First-principles data

Formula; Symmetry; Functional; Remark; Top optical phonon [cm⁻¹]
Zn2Ga2O5; No. 194; SevenNet-0 (machine-learned potential); without LO-TO splitting; 626
Al3AsSb2; No. 44; PBE; without LO-TO splitting; 332